Computed values

At the DFT-HSE06 level, Sc2Y5LaO12 (P1) (at 6 GPa) shows an onset of strong absorption (10 per μm) of 6.534 eV, a reflectance at 589 nm of 10.24 %, a refractive index at 589 nm of 1.941, an extinction coefficient at 589 nm of 0.000, a refractive index at 193 nm of 2.593 and an extinction coefficient at 193 nm of 0.064.

According to DFT-PBEsol, GeSc2S4 (Cccm) (remark: doubtful: it relaxed to a cell whose proportions differ from the given one's by over 8%) has a volume of 20.0 Å³ per atom.

At the SevenNet-l3i5 (machine-learned potential) level, Y2MnPd4As3 (P-4m2) shows a bulk modulus of 100 GPa.

At the DFT-r2SCAN level, In3CuAs2S2 (P-4m2) shows a shear modulus (Hill average) of 26.22 GPa, a Young's modulus (Hill average) of 69.19 GPa, an elastic constant C11 of 112.0 GPa, an elastic constant C12 of 32.44 GPa, an elastic constant C13 of 52.00 GPa and an elastic constant C33 of 79.34 GPa.

At the DFT-PBEsol level, AlGa (R-3m) shows a density of states within about 0.2 eV of the Fermi level of 0.398 states/eV per atom and a mean Fermi velocity of 14.14 10⁵ m/s.

According to PET-OMat-S (machine-learned potential), Ir7Sb (Fm-3m) has a bulk modulus of 298 GPa.

According to r2SCAN+rVV10, In3B3N4P2 (P3m1) (on the lattice of Ga3B3N4P2) has a density of states within about 0.4 eV of the Fermi level of 0.125 states/eV per atom.

At the vdW-DF-C09 level, C6H14AgN4O12 (P-1) (remark: doubtful: it includes the strain energy of another functional's geometry) shows an energy of formation of -0.85 eV per atom.

At the SevenNet-l3i5 (machine-learned potential) level, Ga2Ru (Fddd) (+0.5% biaxial strain in the (001) plane) shows a volume of 14.6 Å³ per atom.

According to OFR2, KCrS2O8 (P-3) has a largest spin moment on one atom of 2.787 μB.

According to SOGGA11, PdCo3V2 (C2) has a volume of 12.7 Å³ per atom.

At the TM level, SnW2Hf (P21/m) shows a density of states within about 0.2 eV of the Fermi level of 0.518 states/eV per atom.

At the DFT-PBEsol level, SnSi4O9 (C2) (at 6 GPa) shows a hole mass (harmonic mean over directions) of 2.512 m_e.

According to DFT (LDA), Li4Rb3KTe4 (I4mm) (-1.5% biaxial strain in the (001) plane, other dimensions held) has a mean electron mass of 0.23 electron masses.

According to DFT-HSE06, CaS2 (Pna21) has a mean electron mass of 0.74 electron masses.

According to TPSS, Al3In2P5 (R3m) (-2% biaxial strain in the (0001) plane) has a mean electron mass of 0.34 electron masses.

According to HSE06+D3, BiSbS4 (P1) (P1 order with 60% unlike pairs) (remark: doubtful: the cells may differ in a second way, such as a distortion that only some of them made, so their differences needn't come from the stated change) has a computed band gap of 1.79 eV.

At the DFT-HSE06 level, AlScMgTe4 (I-4) (+1% uniaxial strain along [110], other dimensions held) shows a mean electron mass of 0.51 electron masses.

At the HISS level, Al2Bi3Lu3N (Fmm2) (remark: doubtful: it relaxed to a cell whose proportions differ from the given one's by over 8%) shows a volume of 27.1 Å³ per atom.

At the r2SCAN+D3(BJ)-ATM level, InRu4Nb3 (R-3m) shows an energy of formation of -0.30 eV per atom.

According to r2SCAN0, CH4N2S (Pmc21) (at 2 GPa) has a computed band gap of 5.32 eV.

According to DFT-HSE06, Mg2BaSi2O7 (C2/c) (+2% uniaxial strain along [100], other dimensions held) has a computed smallest direct gap of 6.455 eV and a hole mass (harmonic mean over directions) of 4.947 m_e.

According to PBEsol+DMFT, Pt5Ni2 (I4/mmm) (+1% uniaxial strain along [110]) has a computed band gap of 0.00 eV.

According to BEEF-vdW, Mn2B (I4/mcm) (-3% uniaxial strain along [100]) has a density of states within about 0.2 eV of the Fermi level of 0.938 states/eV per atom, an energy relative to the unstrained cell of 10.62 meV/atom and a uniaxial stress, positive in tension of -12.98 GPa.